First-principles data

| Crystal | System | Functional | Remark | a_iso(¹¹⁵In) [MHz] | Principal ¹¹⁵In hyperfine coupling constant of least magnitude [MHz] | Principal ¹¹⁵In hyperfine coupling constant of intermediate magnitude [MHz] | A_max(¹¹⁵In) (hyperfine principal value of largest magnitude) [MHz] |
|---|---|---|---|---|---|---|---|
| amorphous InGaZnO4 | In atom (neighbours O at 2.18, 2.20, 2.22, 2.22, 2.25 and 2.32 Å; nearest metal Zn at 3.06 Å; 3.92 Å from the defect) at an O vacancy (charge +1; the missing O was bonded to 2 In and 2 Zn; nearest metals In at 2.1 Å, Zn at 2.4 Å, In at 2.4 Å, Zn at 2.8 Å and Zn at 3.8 Å) | HSE06 on r2SCAN geometries | not checked against measurements; a learned potential made the glass; it may ionize in a larger cell; this method's Ga and In couplings were 30 to 70% too small in two measured radicals; the isotropic part lacks core polarization; this form is never the stable one in HSE06 | 412 | 408 | 408 | 420 |